Task: estimate the G₀W₀@r2SCAN result for La4GeTeS2Br2 in No. 160 (start: r²SCAN).
Answer: lowest direct QP gap from one-shot GW starting from r2SCAN 1.00 eV and minimum direct gap minus fundamental gap from G0W0 on top of r2SCAN 0.16 eV

Q: What does r²SCAN give for Hf6Ti7B16 in Imm2?
A: The cell volume per atom is 10.9 A^3/atom.

Q: What does r²SCAN give for GaI3O9 in No. 173?
A: The density ρ is 5.15 g/cm³, the energy relative to competing phases is -42 meV per atom and the cohesive energy is 3.10 eV per atom.

Q: What does HSE06+D3 give for BaSiOTeSe in No. 19?
A: The magnetic moment is 0.00 μB per atom.

Task: estimate the r²SCAN result for CaIr4Ga4 in I4/mmm.
Answer: bulk modulus K 176 GPa

Task: estimate the GGA-PBE result for RbTaN2 in I-42d.
Answer: magnetic moment 0.00 μB per atom

Task: estimate the r²SCAN result for Li6Zn5O8 in F222.
Answer: magnetic moment 0.00 μB per atom

Task: estimate the r²SCAN result for ThSr2O4 in No. 55.
Answer: magnetic moment 0.00 μB per atom

Task: estimate the G₀W₀@r2SCAN (with r2SCAN's spin-orbit coupling added) result for SbTeI in P3m1.
Answer: theoretical lowest direct G₀W₀ quasiparticle gap including SOC 0.91 eV and theoretical direct QP gap minus fundamental QP gap (G_0W_0, SOC included) 0.02 eV

Task: estimate the r2SCAN+rVV10 result for K4Ra2SnAs4 in Cmc21.
Answer: magnetic moment 0.00 μB per atom

Q: What does r2SCAN+D4 give for AuAgF8 in No. 2?
A: The cell volume per atom is 13.8 A^3/atom.

Q: What does r²SCAN give for CuCsO2 in No. 63?
A: The density ρ is 4.06 g/cm³, the energy relative to competing phases is 48 meV per atom and the cohesive energy is 3.66 eV per atom.